{"compound": "brownmillerite-type dicalcium aluminate", "system": "Ca antisite on the Al site, 4a site (0, 0, 0.49), most favorable growth conditions for the defect", "method": "r2SCAN with HSE06 band edges", "remark": "further charges may be stable", "formation energy with Fermi level in mid gap [eV]": 0.91}
{"compound": "NiIr2Zn", "space_group": "C2/m, no. 12", "method": "r2SCAN", "quadrupole coupling size (Ir) [MHz]": 118, "highest NQR line (Ir) [MHz]": 59.3}
{"compound": "Mg3Nb2O8", "space_group": "Cmce", "system": "interstitial Nb, in the growth that favours it most", "method": "r2SCAN with HSE06 band edges", "formation energy with Fermi level in mid gap [eV]": -0.11}
{"compound": "27R-silicon carbide", "space_group": "R3m, no. 160", "system": "conduction electrons", "method": "r2SCAN with spin–orbit coupling", "highest power factor over relaxation time (with a coefficient of at least 100 microvolt per K, 600 K) [×10¹⁰ W/(m K² s)]": 17, "highest power factor over relaxation time (with a coefficient of at least 100 microvolt per K, 900 K) [×10¹⁰ W/(m K² s)]": 29}
{"compound": "Mn5CuAl6", "space_group": "Cmmm, no. 65", "method": "r2SCAN with spin–orbit coupling", "orbital moments (spins along c, Cu) [μB]": 0.004}
{"compound": "HgVCl3", "space_group": "P-1, no. 2", "method": "r2SCAN+U+rVV10", "field gradient Vzz (Hg) [×10²¹ V/m²]": -24.6, "field gradient's asymmetry (Hg)": 0.53, "quadrupole coupling size (Hg) [MHz]": 230, "highest NQR line (Hg) [MHz]": 120}
{"compound": "TbVO3", "space_group": "P2_1/c, no. 14", "method": "r2SCAN+U", "volume [Å³ per atom]": 11}
{"compound": "IrPd2Sb6", "space_group": "P-31m, no. 162", "method": "r2SCAN", "field gradient Vzz (Ir) [×10²¹ V/m²]": -8.29, "field gradient's asymmetry (Ir)": 0.00, "quadrupole coupling size (Ir) [MHz]": 163, "highest NQR line (Ir) [MHz]": 81.7}